Simulation summary

We ran PBEsol on AgAlO2 (R-3m) (on the lattice of AgGaO2) and found that its bulk modulus B is 116 GPa. When the titanium niobium tin arsenide TiNbSn2As2 (P4mm) is calculated with PBEsol, the bulk modulus B is 115 GPa. When ZrAlNi6 (P4/mmm) (on the lattice of ZrCoNi6) is calculated with PBEsol, the bulk modulus B is 213 GPa. We ran PET-MAD-S 1.6 (machine-learned potential) on RbIF6 (R-3m) and found that its bulk modulus B is 14 GPa. We ran MACE-MPA-0+D3(BJ) (machine-learned potential) on Cu2SrCaMg2Si2N6 (C2) and found that its bulk modulus B is 121 GPa. When Cu2SiSe3 (Cmc2_1) is calculated with PET-OMAD-S (machine-learned potential), the bulk modulus B is 71 GPa. When Ge2MgS2Te (P-3m1) is calculated with MACE-MPA-0 (machine-learned potential), the bulk modulus B is 62 GPa. When Sc2AsTe (P6_3/mmc) is calculated with r2SCAN, the bulk modulus B is 80 GPa. When the tantalum tungsten silicide Ta6WSi (Pm-3) is calculated with SevenNet-0 (machine-learned potential), the bulk modulus B is 213 GPa. When intermetallic MgAu2Ga (Fm-3m) is calculated with PET-OMat-S (machine-learned potential), the bulk modulus B is 81 GPa. We ran MACE-MPA-0 (machine-learned potential) on intermetallic Au5Zn3 (P4/mmm) and found that its bulk modulus B is 123 GPa. We ran r2SCAN on KGaGeO4 (I-4) and found that its bulk modulus B is 48 GPa. When Mg4SSe3 (Pmm2) is calculated with PBEsol, the bulk modulus B is 50 GPa. When Mn2RuGaN (P4/mmm) is calculated with PET-OMat-S (machine-learned potential), the bulk modulus B is 166 GPa. We ran PBEsol on intermetallic NiCo3Al4 (P4/mmm) and found that its bulk modulus B is 187 GPa. We ran r2SCAN on Mg2AsBiO6 (R3) and found that its bulk modulus B is 146 GPa. We ran r2SCAN on the titanium cobalt nickel germanide Ti2CoNiGe2 (Pmc2_1) (constrained to the Ti2CoIrGe2 lattice) and found that its bulk modulus B is 133 GPa. When LiVSe2 (R3m) is calculated with PBEsol, the bulk modulus B is 70 GPa. When Rb2CuBrCl2I (Amm2) is calculated with PET-OMat-S (machine-learned potential) (remark: not the ground state), the bulk modulus B is 9 GPa. We ran MACE-MPA-0 (machine-learned potential) on PbGeSeO6 (P312) (on the lattice of PbGeTeO6) and found that its bulk modulus B is 72 GPa. When intermetallic FePdAl2 (P4/mmm) is calculated with HSE12s, the bulk modulus B is 182 GPa. We ran PET-OMat-S (machine-learned potential) on intermetallic WPdNi6 (P4/mmm) and found that its bulk modulus B is 204 GPa. When intermetallic V2PdNi3 (P4/mmm) is calculated with PBEsol, the bulk modulus B is 224 GPa. We ran PET-OMAD-S (machine-learned potential) on intermetallic Sc2PdCu (P4/mmm) and found that its bulk modulus B is 101 GPa. When the iron titanium silicide Fe4Ti3Si (Im-3m) is calculated with MACE-MPA-0 (machine-learned potential), the bulk modulus B is 203 GPa. When ScPtCu2 (P4/mmm) is calculated with HSE06, the bulk modulus B is 129 GPa. We ran MACE-MPA-0+D3(BJ) (machine-learned potential) on Na2BiSbO4 (C2) and found that its bulk modulus B is 48 GPa. When the potassium niobium selenide KNbSe2 (P6_3/mmc) is calculated with optB88-vdW, the bulk modulus B is 60 GPa. When Ca2Ni3CuSiGe (P3m1) is calculated with PBEsol, the bulk modulus B is 81 GPa. We ran HSE06+D3(BJ) on Sr3Bi2S4Te2 (R-3m) and found that its bulk modulus B is 49 GPa. We ran EAM (force field) on intermetallic CoAg2Cu2 (I4/mmm) and found that its bulk modulus B is 119 GPa. We ran rev-vdW-DF2 on the platinum sulfide PtS2 (P6_3mc) and found that its bulk modulus B is 51 GPa.